Calculated properties

crystal & symmetry & system & method & remark & ⁹¹Zr nuclear quadrupole coupling constant (NQCC) [MHz] & local spin population from Voronoi analysis [electrons] \\
\hline
monoclinic ZrO$_2$ & - & substitutional Al impurity at the Zr site ($\mathrm{Al_{Zr}}$), charge 0, spin 1/2, about C1 symmetry, nucleus: Zr with 7 O at 2.05 to 2.32 Å, 2.32 Å from the atom with the most spin & r²SCAN on HSE06 geometries & a lower, rearranged state exists & -36.8 & -0.012 \\
monoclinic ordered Hf$_{0.5}$Zr$_{0.5}$O$_2$ & Pc & substitutional Si impurity at the Hf site ($\mathrm{Si_{Hf}}$), polar orthorhombic phase, Hf and Zr in alternate (001) planes, charge +1, spin 1/2, about C1 symmetry, nucleus: Zr with 7 O at 2.10 to 2.22 Å, 2.14 Å from the atom with the most spin & PBEsol on HSE06 geometries & - & 17.0 & -0.007 \\